[SevenNet-0 (machine-learned potential)] ordered Cd0.5Mg0.5Pt2 in P-6: volume = 16.5 Å³/atom
[PBE+D3] BiKO2 in R-3m: hole mass (harmonic mean over directions) = 2.224 m_e
[PBEsol] Mg2LiO4 in Imma: density = 2.696 g/cm³, mean distance to the nearest neighbour = 1.837 Å, lattice constant a = 5.711 Å, lattice constant b = 6.481 Å, lattice constant c = 7.957 Å, mean distance from the Mg site to its first shell of neighbours = 2.094 Å
[TASK] GeSi5 in P3m1, -1% strain applied along the [0001] axis: theoretical smallest direct gap = 1.825 eV